Li2O5Si2 (Ccc2), neutral Si interstitial, 36-atom cell
functional: PBEsol
maximum host-atom displacement: 1.034 Å

InAlCTe (R3m), neutral C vacancy, 28-atom cell
functional: PBEsol
maximum host-atom displacement: 0.738 Å

Co2GeNi2Si7 (Fmm2), neutral interstitial B, 24-atom cell
functional: PBE
maximum host-atom displacement: 0.485 Å

HfN3Zr2 (P-3m1), neutral N interstitial, 24-atom cell
functional: PBEsol
maximum host-atom displacement: 0.302 Å

InGaAl4P6 (C222), neutral Li interstitial, 24-atom cell
functional: PBEsol
maximum host-atom displacement: 0.094 Å

AlCuTi2 (P4/mmm), neutral interstitial B, 32-atom cell
functional: PBEsol
maximum host-atom displacement: 0.166 Å

γ-AlLiO2, neutral Al interstitial, 32-atom cell
functional: PBEsol
maximum host-atom displacement: 2.755 Å

CuLaO4Y (I4mm), neutral Y interstitial, 35-atom cell
functional: PBEsol
maximum host-atom displacement: 1.681 Å

Te2Zr (P-3m1), neutral Zr interstitial, under -0.75% of biaxial strain in the (0001) plane, 27-atom cell
functional: PBE+D3(BJ)
maximum host-atom displacement: 0.157 Å

zincblende Si0.5Ge0.5 (F-43m), neutral interstitial H, 54-atom cell
functional: PBE
maximum host-atom displacement: 0.483 Å

As3RbZn4 (P4/mmm), neutral interstitial H, 32-atom cell
functional: PBEsol
maximum host-atom displacement: 0.742 Å

Al3NO3 (R-3m), neutral O interstitial, 28-atom cell
functional: PBE
maximum host-atom displacement: 0.576 Å